{"formula": "vapor-phase protolysis SnCl2 + (CH3)3CNH2 -> Sn((CH3)3CNH)Cl + HCl", "xc": "collision-limit rate theory on r2SCAN-D4//ωB97X-D3(BJ)", "remark": "the same calculation in ωB97M-V missed its lab check on rates; no saddle was found, and the real rate may be far lower", "upper bound on log10 k_HPL at 100 °C (k in cm³/molecule/s)": -21.2, "upper bound on log10 k_HPL at 200 °C (k in cm³/molecule/s)": -19.1, "upper bound on log10 k_HPL at 300 °C (k in cm³/molecule/s)": -17.7, "upper bound on log10 k_HPL at 400 °C (k in cm³/molecule/s)": -16.7}
{"formula": "gas-phase silylation reaction ScBr3 + SiHCl3 → Sc(SiCl3)Br2 + HBr", "xc": "collision-limit rate theory on PW6B95-D3(BJ)//ωB97X-D3(BJ)", "remark": "not checked against measurements; no saddle was found, and the real rate may be far lower; an atom bridges the metal and another atom in the product", "upper bound on log10 k_HPL at 100 °C (k in cm³/molecule/s)": -29.7, "upper bound on log10 k_HPL at 200 °C (k in cm³/molecule/s)": -25.5, "upper bound on log10 k_HPL at 300 °C (k in cm³/molecule/s)": -22.8, "upper bound on log10 k_HPL at 400 °C (k in cm³/molecule/s)": -20.9}
{"formula": "metathesis reaction Hf(CH3)Cl3 + Al(CH3)3 → Hf(CH3)2Cl2 + Al(CH3)2Cl in the gas phase", "xc": "collision-limit rate theory on ωB97M-V//ωB97X-D3(BJ)", "remark": "not checked against measurements; no saddle was found, and the real rate may be far lower", "upper bound on log10 k_HPL at 100 °C (k in cm³/molecule/s)": -12.0, "upper bound on log10 k_HPL at 200 °C (k in cm³/molecule/s)": -11.2, "upper bound on log10 k_HPL at 300 °C (k in cm³/molecule/s)": -10.7, "upper bound on log10 k_HPL at 400 °C (k in cm³/molecule/s)": -10.4}
{"formula": "protonolysis reaction Ti(CH3)Cl3(g) + HCOOH(g) → Ti(HCOO)(CH3)Cl2(g) + HCl(g)", "xc": "collision-limit rate theory on ωB97M-V//ωB97X-D3(BJ)", "remark": "this method missed its lab check on rates; no saddle was found, and the real rate may be far lower; a second search found a slower path, over a saddle", "upper bound on log10 k_HPL at 100 °C (k in cm³/molecule/s)": -12.2, "upper bound on log10 k_HPL at 200 °C (k in cm³/molecule/s)": -11.7, "upper bound on log10 k_HPL at 300 °C (k in cm³/molecule/s)": -11.4, "upper bound on log10 k_HPL at 400 °C (k in cm³/molecule/s)": -11.2}